DFT results

Formula & Space group & System & Method & Result \\
\hline
BaPaN$_2$ (barium protactinium nitride) & Fd-3m, no. 227 & - & r2SCAN+rVV10 & surface energy of the lowest termination of the easiest face 0.87 J/m² \\
Sc$_2$CO & R-3m, no. 166 & - & r²SCAN & surface energy of the lowest termination of the easiest face 1.29 J/m²; work function of the lowest termination of the easiest face 3.30 eV \\
SrRu2As2 & I4/mmm & - & r²SCAN & surface energy of the lowest termination of the easiest face 0.47 J/m²; work function of the lowest termination of the easiest face 3.43 eV \\
intermetallic BaLaPd$_2$ & Pmmn, no. 59 & - & r²SCAN & surface energy of the lowest termination of the easiest face 0.25 J/m²; work function of the lowest termination of the easiest face 1.88 eV \\
Ca7MoO7 & P4/nmm & - & r²SCAN & surface energy of the lowest termination of the easiest face 0.78 J/m² \\
Hf$_{11}$Al$_3$B$_{16}$ (hafnium aluminum boride) & P-6m2, no. 187 & - & r²SCAN & surface energy of the lowest termination of the easiest face 1.30 J/m²; work function of the lowest termination of the easiest face 4.07 eV; share of Al in the easiest face as seen from above 93 % \\
intermetallic SrCaIr$_4$ & P-3m1, no. 164 & - & r²SCAN & surface energy of the lowest termination of the easiest face 0.88 J/m²; work function of the lowest termination of the easiest face 1.62 eV \\
Cs$_2$Zr$_9$Ru$_{12}$Al$_5$Bi$_2$ & P-4m2, no. 115 & - & GGA-PBEsol & surface energy of the lowest termination of the easiest face 0.03 J/m²; work function of the lowest termination of the easiest face 1.25 eV \\
BaSc$_4$Ru$_2$Ge (barium scandium ruthenium germanide) & Cmcm, no. 63 & - & r2SCAN+rVV10 & surface energy of the lowest termination of the easiest face 0.35 J/m²; work function of the lowest termination of the easiest face 2.23 eV \\
Sb$_9$Te & R-3m, no. 166 & - & r2SCAN+D4 & surface energy of the lowest termination of the easiest face 0.06 J/m²; work function of the lowest termination of the easiest face 5.12 eV \\
Fe$_9$Al$_2$B$_9$ (iron aluminum boride) & Cmcm, no. 63 & element: Al & r²SCAN & surface energy of the lowest termination of the easiest face 1.14 J/m²; work function of the lowest termination of the easiest face 4.05 eV; share of Al in the easiest face as seen from above 89 % \\
Nd$_2$Al$_2$B$_9$ (neodymium aluminum boride) & I4/mmm, no. 139 & element: Al & r²SCAN & surface energy of the lowest termination of the easiest face 1.12 J/m²; work function of the lowest termination of the easiest face 4.06 eV; share of Al in the easiest face as seen from above 99 % \\
Sn$_2$Nb$_2$O$_7$ (tin niobium oxide) & C2/c, no. 15 & - & r2SCAN+rVV10 & surface energy of the lowest termination of the easiest face 0.76 J/m² \\
BaSc$_{35}$As$_{25}$S$_{10}$ & Pmmm, no. 47 & - & r²SCAN & surface energy of the lowest termination of the easiest face 0.46 J/m²; work function of the lowest termination of the easiest face 1.28 eV \\
BaCuN & C2/c & - & r²SCAN & surface energy of the lowest termination of the easiest face 0.48 J/m²; work function of the lowest termination of the easiest face 2.52 eV \\
Ac$_2$AsS & R-3m, no. 166 & - & r²SCAN & surface energy of the lowest termination of the easiest face 0.62 J/m²; work function of the lowest termination of the easiest face 2.15 eV \\
Ca2Sc5As5S2 & I4/mmm & - & r²SCAN & surface energy of the lowest termination of the easiest face 0.46 J/m²; work function of the lowest termination of the easiest face 2.73 eV \\
BaNb$_2$CO$_3$ & I4/mmm, no. 139 & - & r²SCAN & surface energy of the lowest termination of the easiest face 0.55 J/m²; work function of the lowest termination of the easiest face 1.13 eV \\
CsCu$_5$AuP$_2$ (cesium copper gold phosphide) & P4/mmm, no. 123 & - & r²SCAN & surface energy of the lowest termination of the easiest face 0.32 J/m² \\
KLa$_3$Te$_4$ (potassium lanthanum telluride) & R-3m, no. 166 & - & r²SCAN & surface energy of the lowest termination of the easiest face 0.39 J/m²; work function of the lowest termination of the easiest face 0.91 eV \\
CsTh$_6$Ga$_2$Al$_5$Ge$_2$Si$_9$ & P-6m2, no. 187 & - & r²SCAN & surface energy of the lowest termination of the easiest face 0.36 J/m²; work function of the lowest termination of the easiest face 1.28 eV \\
CaYO$_2$ (calcium yttrium oxide) & R-3m, no. 166 & - & r²SCAN & surface energy of the lowest termination of the easiest face 0.61 J/m²; work function of the lowest termination of the easiest face 3.40 eV \\
Y$_3$ZrN$_4$ (yttrium zirconium nitride) & Pm-3m, no. 221 & - & r²SCAN & surface energy of the lowest termination of the easiest face 1.03 J/m²; work function of the lowest termination of the easiest face 1.70 eV \\
Sc$_2$Ti$_{11}$Mo$_8$Pt$_3$B$_{24}$ & Pmmm, no. 47 & - & r²SCAN & surface energy of the lowest termination of the easiest face 1.66 J/m²; share of Pt in the easiest face as seen from above 82 % \\
Sc3ON2 & P63/mmc & - & r²SCAN & surface energy of the lowest termination of the easiest face 1.90 J/m²; work function of the lowest termination of the easiest face 3.73 eV \\
CsNi$_2$B$_2$ (cesium nickel boride) & Pmm2, no. 25 & - & r²SCAN & surface energy of the lowest termination of the easiest face 0.10 J/m² \\
Ba$_4$Ta$_7$O$_{15}$ (barium tantalum oxide) & P4/mmm, no. 123 & - & r²SCAN & surface energy of the lowest termination of the easiest face 0.45 J/m²; work function of the lowest termination of the easiest face 1.68 eV \\
La$_{10}$Al$_2$N$_5$ (lanthanum aluminum nitride) & P4/mmm, no. 123 & - & r²SCAN & surface energy of the lowest termination of the easiest face 0.57 J/m²; work function of the lowest termination of the easiest face 2.36 eV \\
BaMg2Cu9 & R-3m & - & r²SCAN & surface energy of the lowest termination of the easiest face 0.42 J/m²; work function of the lowest termination of the easiest face 2.16 eV \\
CaYPt$_4$Si$_4$ (calcium yttrium platinum silicide) & P4mm, no. 99 & - & r²SCAN & surface energy of the lowest termination of the easiest face 1.09 J/m²; work function of the lowest termination of the easiest face 4.12 eV \\
LiHf$_3$N$_4$ (lithium hafnium nitride) & R-3m, no. 166 & - & r²SCAN & surface energy of the lowest termination of the easiest face 0.79 J/m²; work function of the lowest termination of the easiest face 2.82 eV \\
Ba$_3$ScRuAsO$_4$ & P4/nmm, no. 129 & - & r2SCAN+rVV10 & surface energy of the lowest termination of the easiest face 0.56 J/m²; work function of the lowest termination of the easiest face 1.76 eV \\